Computed values

Within PBEsol, C substituting for N in Zr3AlN2 (space group P63/mmc) (1 in 12) is found to have an electronic DOS in a window of about ±0.4 eV centered on the Fermi energy of 0.444 states/eV per atom.